At the ωB97M-V//r²SCAN+rVV10 level, the reaction Ru(tmm)(CO)3 → Ru(tmm)(CO)2* + CO (Ru(tmm)(CO)3 = tricarbonyl(trimethylenemethane)ruthenium) on aminated monoclinic HfO2(001), with 3.8 bridging NH2 and 3.8 bridging OH per nm² (1.06 nm² cell) (remark: not checked against measurements; the slab has a lower form) shows a reaction energy with the products still adsorbed, referenced to the separated reactants of 0.25 eV, a reaction energy to the fully separated products, referenced to the separated reactants of 0.52 eV, a ΔE_rxn (separated reactants → separated products, surface annealed) of 0.47 eV and an energy of desorption of the volatile product of 0.27 eV.

At the rev-vdW-DF2//r²SCAN+rVV10 level, the reaction CoCp2 → Co(C5H5)* + C5H5* (CoCp2 = bis(cyclopentadienyl)cobalt) on clean (100)-oriented TiN surface (1.16 nm² supercell) (remark: not checked against measurements; a structure isn't fully relaxed; its electronic state is in doubt) shows an adsorbed-product state energy with respect to the isolated reactants (with annealing of the surface) of -2.64 eV.

At the optB88-vdW//r²SCAN+rVV10 level, the reaction HfCl4 → HfCl3* + Cl* at a full inhibitor layer of benzoic acid (bound by PhCOOH → C7H5O2* + ½ H2; 5.4 per nm²) on clean Cu(111) (1.48 nm² supercell) (remark: not checked against measurements; includes a rearrangement of the surface; the inhibitors move aside, over an unknown barrier) shows a reaction energy with the products still adsorbed, referenced to the separated reactants of -0.12 eV.

According to ωB97M-V//r²SCAN+rVV10, the reaction O-[C10H23Si]* + HfCp(NMe2)3 → O-Hf(C5H5)(NMe2)2* + [C10H23Si]NMe2 (HfCp(NMe2)3 = (cyclopentadienyl)tris(dimethylamido)hafnium) at a full inhibitor layer of (dimethylamino)dimethyl(octyl)silane (bound by SiMe2(nOct)(NMe2) + H* → SiC10H23* + C2H7N; 2.8 per nm²) on amorphous SiO2 surface with an OH density of 4.1 nm⁻² (1.45 nm² supercell) (remark: not checked against measurements; a spectator ligand has slipped on or left its metal; one patch of a glass that a learned potential made; the slab has a lower form) has a reaction energy with the products still adsorbed, referenced to the separated reactants of 1.65 eV.

At the r²SCAN+rVV10 level, the reaction C6H9* + H2 → BuCCH + H* at a full inhibitor layer of 1-hexyne (bound by BuCCH → C6H9* + ½ H2; 6.3 per nm²) on clean Ru(0001) (1.57 nm² supercell) (remark: this method missed its lab check on layers' densities and losses) shows a reaction energy with the products still adsorbed, referenced to the separated reactants of -0.36 eV, a reaction energy to the fully separated products, referenced to the separated reactants of 1.53 eV and an energy of desorption of the volatile product of 1.89 eV.

According to optB88-vdW//r²SCAN+rVV10, the reaction HfCl4 → HfCl3* + Cl* at a full inhibitor layer of aniline (bound by aniline → C6H6N* + ½ H2; 2.7 per nm²) on clean W(110) (1.48 nm² supercell) (remark: not checked against measurements) has a reaction energy with the products still adsorbed, referenced to the separated reactants of -1.03 eV.

At the ωB97M-V//r²SCAN+rVV10 level, the reaction Ru(C5H5)(CO)2* + H2 → RuH(CO)2* + CpH on amorphous WO3 with 4.1 OH per nm² (a model of tungsten's native oxide), carrying the product of O-H* + RuCpEt(CO)2 → O-Ru(C5H5)(CO)2* + C2H6 (1.46 nm² supercell) (remark: not checked against measurements; one patch of a glass that a learned potential made; other bonds change too; the precursor's own reaction is doubtful) shows a reaction energy with the products still adsorbed, referenced to the separated reactants of 0.87 eV and an energy of desorption of the volatile product of 0.34 eV.

According to RPBE//r²SCAN+rVV10, the reaction CoCp2 → C10H9Co* + H* (by C-H scission; CoCp2 = bis(cyclopentadienyl)cobalt) on clean Mo(110) (1.12 nm² supercell) (remark: not checked against measurements) has an adsorbed-product state energy with respect to the isolated reactants (with annealing of the surface) of -2.07 eV.

At the r²SCAN+rVV10 level, the reaction Hf(OtBu)4 → Hf(OtBu)3* + OtBu* (Hf(OtBu)4 = tetrakis(tert-butoxo)hafnium) on bare amorphous Al2O3 (1.11 nm² cell) (remark: not checked against measurements; one patch of a glass that a learned potential made) shows a reaction energy with the products still adsorbed, referenced to the separated reactants of -4.83 eV.

At the HSE06-D3(BJ)//r²SCAN+rVV10 level, the reaction Si-H* + B2H6 → Si-B2H5* + H2 on H-covered Si0.5Ge0.5(100)-(2×1) in which both atoms of every dimer carry one H each (1.22 nm² supercell) (remark: not checked against measurements; one random arrangement of the alloy) shows a reaction energy with the products still adsorbed, referenced to the separated reactants of -0.14 eV, a reaction energy to the fully separated products, referenced to the separated reactants of -0.07 eV and an energy of desorption of the volatile product of 0.07 eV.

According to optB88-vdW//r²SCAN+rVV10, the reaction Mo(CO)2(NO)* + H2 → Mo(CO)(NO)(H2)* + CO on β-Si3N4(0001) with 6.0 OH and 6.0 NH per nm², carrying the product of O-H* + Mo(MeCp)(CO)2(NO) → O-Mo(CO)2(NO)* + MeCpH (1.50 nm² cell) (remark: not checked against measurements; the precursor's own reaction is doubtful; the slab has a lower form) has a reaction energy with the products still adsorbed, referenced to the separated reactants of 1.12 eV, a reaction energy to the fully separated products, referenced to the separated reactants of 1.33 eV and an energy of desorption of the volatile product of 0.21 eV.

According to HSE06-D3(BJ)//r²SCAN+rVV10, the reaction Ru(acac)(CO)2* + H2 → RuH(CO)2* + Hacac on hydroxylated monoclinic ZrO2(-111), with 4.5 bridging OH per nm², carrying the product of Ru(acac)2(CO)2 → Ru(acac)(CO)2* + acac* (1.33 nm² supercell) (remark: not checked against measurements; the precursor's own reaction is doubtful) has a reaction energy with the products still adsorbed, referenced to the separated reactants of 1.03 eV, a reaction energy to the fully separated products, referenced to the separated reactants of 1.49 eV and an energy of desorption of the volatile product of 0.46 eV.

At the optB88-vdW//r²SCAN+rVV10 level, the reaction O-H* + Ru(EtCp)2 → O-Ru(EtCp)* + EtCpH (Ru(EtCp)2 = bis(ethylcyclopentadienyl)ruthenium) at a full inhibitor layer of butylphosphonic acid (bound by BuPO3H2 + OH* → PC4H10O3* + H2O; 3.4 per nm²), less one molecule per cell, on amorphous MoO3 surface bearing 4.1 OH groups per square nanometer, a model of the native oxide on Mo metal (1.46 nm² supercell) (remark: not checked against measurements; one patch of a glass that a learned potential made; the reference layer relaxed to a lower form) shows a reaction energy to the fully separated products, referenced to the separated reactants of 0.55 eV.

At the r²SCAN+rVV10 level, the reaction Si-H* + Ru(dmbd)(CO)3 → Si-Ru(CO)3(dmbd·H)* (Ru(dmbd)(CO)3 = tricarbonyl(2,3-dimethylbutadiene)ruthenium) on H-passivated Si(110) with a single H bonded to every outermost Si atom (1.25 nm² supercell) (remark: not checked against measurements) shows a reaction energy with the products still adsorbed, referenced to the separated reactants of 0.40 eV.